Within PBEsol, Ca4P2ClBr in P2/m is found to have a calculated band gap of 1.37 eV.